Task: estimate the r²SCAN result for a neutral Te vacancy in Ag2CdGeTe4 (I-4).
Answer: vacancy-induced change in total magnetic moment 0.00 μ_B

Q: What does RPBE give for a (110) slab of tetragonal ordered In0.5Ga0.5Sb (I-42d, tetragonal)?
A: The RPBE ΔE_ads(*H) is 0.72 eV.